| Compound | Symmetry | Case | Theory | Remark | CBM effective mass [m0] |
|---|---|---|---|---|---|
| thortveitite-type indium germanate | - | +3.6% isotropic strain within the (010) plane | PBE+D3 | - | 0.20 |
| MgZn2O3 | P3m1 | - | DFT (PBEsol) | - | 0.22 |
| K3NaS2O8 | P-3m1 | at 2.5 GPa | DFT (PBEsol) | - | 0.51 |
| Tl2MgZnH6 | Fm-3m | - | DFT (PBEsol) | - | 0.24 |
| Ca2ZrHfO6 | P4mm | - | WC | - | 0.66 |
| delta-H3AlO3 | - | -2% isotropic strain within the (001) plane | DFT-LDA | - | 0.44 |
| HfTi3O8 | C2/m | - | DFT (PBE) | doubtful | 0.97 |
| monoclinic HfO2 | P21/c | - | DFT (PBE) | - | 1.44 |
| ottemannite tin sesquisulfide | Pnma | +2% isotropic strain within the (010) plane | DFT-LDA | doubtful | 0.83 |
| MgMnSSe | Pmm2 | - | TPSS | not the ground state | 1.45 |
| Zn2GaAl3O8 | Cm | - | mBJ | - | 0.39 |
| cubic zirconium dioxide | - | - | MS2 | - | 0.84 |
| CaCdF4 | P4/mmm | -0.8% isotropic strain within the (100) plane | DFT (PBE) | - | 0.51 |
| HfSiC2 | P63mc | - | DFT (PBE) | - | 0.33 |
| antimony sulfide | - | 2D slab, constrained to the Sb2Se3 lattice | DFT (PBE) | - | 0.20 |
| Cs2SnGeCl6 | P4/mmm | - | WC | doubtful: the gap is so narrow that the bands may be inverted | 0.11 |